compound & symmetry & case & theory & remark & result \\
\hline
the Σ5 (310)[001] symmetric tilt grain boundary in rutile TiO2 & - & - & DFT-r2SCAN & not checked against measurements; may depend on the cell's size & work of separation 0.87 J/m² \\
wurtzite InN & P63mc, #186 & Cl substitutional on N (Cl(N)), growth conditions Δμ_Cl = -1.95 eV and Δμ_N = -0.2 eV, measured from the elemental solids or gases & r2SCAN with HSE06 band edges + a hydrogenic model with r2SCAN's band mass & an unsure finite-size correction; not converged with the cell's size; not checked against measurements & formation energy with Fermi level at valence band top (charge +1) -0.66 eV; formation energy with Fermi level at valence band top (charge 0) 0.01 eV \\
gas-phase dissociative ionization e⁻ + SnMe3(GeH3) → SnMe3⁺ + GeH3 + 2 e⁻ & - & - & PBE0-D3(BJ)//ωB97X-D3(BJ) & not checked against measurements & thermochemical threshold energy at 0 K 9.06 eV \\
a-In-Zn-O (cation ratio In:Zn = 1:3) & - & In atom (bonded to 5 O; 2.68 Å from the defect) at interstitial H (charge +1; as a hydroxyl; nearest metals Zn at 2.2 Å, Zn at 2.3 Å, In at 2.7 Å, In at 2.8 Å and Zn at 2.9 Å) & HSE06 on r2SCAN geometries & such values missed their lab check, which had only other elements; a learned potential made the glass & quadrupole coupling C_Q of ¹¹⁵In 329 MHz \\
one W atom adsorbed on 6% biaxially tensile-strained free-standing monolayer h-BN with a single B vacancy & - & - & RPBE on r2SCAN+rVV10 geometries & not checked against measurements; assumes that the spin changes freely; leaving the opening costs more & barrier to pass through the sheet from where it lands 0.43 eV \\
the gas-phase dissociative ionization e⁻ + GeHMeCl2 → GeHCl2 + CH3⁺ + 2 e⁻ & - & - & B2GP-PLYP-D3(BJ)//ωB97X-D3(BJ) & not checked against measurements & thermochemical threshold energy at 0 K 13.13 eV \\
O vacancy near the amorphous SiO2/amorphous InGaZnO4 interface (model 2) & - & 1.8 Å into the amorphous SiO2 from interface 1, total charge 0, reaction: Si-Si + H2 → Si-H + H-Si & DFT-r2SCAN & one path at one site in one model; not checked against measurements & forward barrier 1.56 eV; reverse barrier 3.38 eV; reaction energy (final less initial state) -1.82 eV \\
gas-phase reaction GeHF3 → GeHF2 + F & - & - & PBE0-D3(BJ) & - & Ge-F distance to the leaving ligand in the reactant 1.702 Å; total Wiberg-Mayer bond order to the leaving ligand 0.70; relaxed force constant of the bond that breaks 498 N/m; Bader charge on the leaving ligand in the reactant -0.70 e; electronic dissociation energy to unrelaxed fragments 534 kJ/mol \\